| Compound | Case | Functional | Remark | Result |
|---|---|---|---|---|
| amorphous SiO₂ with a surface OH density of 4.1 nm⁻² | band of the O-H stretch of weakly hydrogen-bonded OH bonded to Si (one mode per cell) at the reacting site after the step O-H* + Si(nPr)Cl3 → O-Si(nPr)Cl2* + HCl, 1.5 nm² cell | r²SCAN+rVV10 | one small patch, and a learned potential made the glass; the product may have lower forms | ⟨d⟩ of the stretching bonds 0.968 Å; Cartesian harmonic force constant k coupling the two atoms along their bond 46.3 eV/Å²; hydrogen-to-chlorine distance in the hydrogen bond 2.33 Å |
| otherwise H-covered Si(001)-2×1 | band of the antisymmetric Sn-H stretch of SnH3 bonded to Ge (2 modes per cell) at the reacting site after the step SnH4(g) → SnH3* + H* (at the two atoms of one dimer (bare Ge and bare Ge)), 2.4 nm² cell | PBEsol | the product may have lower forms | ⟨d⟩ of the stretching bonds 1.716 Å |